[r2SCAN molecular dynamics] fluorinated (-111)-oriented surface of monoclinic-phase HfO2 with fluorine at 18.3 atoms per square nanometre, recoil ejection of HfF from the surface, kick along the outward normal to the group HfF as a whole with ligands that it shared with its neighbours, which has 3 Hf-O, 3 Hf-F and 1 F-Hf bonds to the surface and whose Hf lies 2.23 Å below the highest atom, 1.31 nm² cell at 0 K, one trajectory after a recoil of 22.28 eV, the departing fragment being the kicked atoms with any ligands that hung on them, less any that have broken away: magnetic moment within the departing fragment's atomic spheres (at 103.39 fs) = 0.00 μB, magnetic moment within the departing fragment's atomic spheres (at 127.19 fs) = 0.00 μB, magnetic moment within the departing fragment's atomic spheres (at 151.1 fs) = 0.00 μB, magnetic moment within the departing fragment's atomic spheres (at 179.19 fs) = 0.00 μB, magnetic moment within the departing fragment's atomic spheres (at 206.18 fs) = 0.00 μB, magnetic moment within the departing fragment's atomic spheres (at 233.1 fs) = 0.00 μB